| Formula | System | Method | Result |
|---|---|---|---|
| single N atom bound to the Al termination of γ-TiAl(110) | - | rev-vdW-DF2 | net adsorbate charge (Bader partitioning of the electron density) -2.01 e; work function shift on adsorption at 1 adsorbate per 1.37 nm² -0.05 eV; ω_max of the adsorbate (harmonic) 525 1/cm |
| SiH₄ on CH₃-terminated Si(111), all top-layer Si dangling bonds capped by CH₃ | non-dissociative adsorption, θ = 0.87 nm⁻² | r²SCAN+rVV10 | Bader net charge on the adsorbed molecule or its fragments 0.00 e; VL shift upon adsorption 0.01 eV |